Crystal & Symmetry & Theory & Result \\
\hline
ilinskite (NaCu$_{5}$O$_{2}$(SeO$_{3}$)$_{2}$Cl$_{3}$) & - & r²SCAN+U & magnetization M 0.00 μB/atom \\
CsAgPuCl6 & P-31c & r²SCAN+rVV10 & effective mass of holes in the a–b plane 14 m₀ \\